First-principles data

With r2SCAN meta-GGA, we obtain for the complex formed by a B-for-Mg substitution and a N-for-O substitution (B_Mg–N_O) in MgO (Cs-symmetric defect, net charge 0) a boron–nitrogen bond distance in the defect center of 1.411 Å and a net μ_spin of 0 μ_B. With RPBE at r²SCAN's lattice, we obtain for B on Ga's site next to interstitial Ga in wurtzite GaN [P63mc] (charge 0, Cs symmetry) a boron–nitrogen bond distance in the defect center of 1.327 Å.